We ran HSEsol on BiBe₂₆Se₂₇ (space group F-43m) and found that its net spin moment is 0.00 μ_B/atom.
When NaAg₄Zn₇In₄Te₁₆ (space group I-4) is calculated with HSEsol, the net spin moment is 0.00 μ_B/atom.